Computed values

Task: estimate the DFT (r2SCAN) result for Sr<sub>2</sub>SiGeS<sub>6</sub> in Fm-3m (remark: doubtful: the cell and its end members may not have kept one structure).
Answer: energy of mixing from SrSiS3 and SrGeS3 in the Pm-3m structure -11.43 meV/atom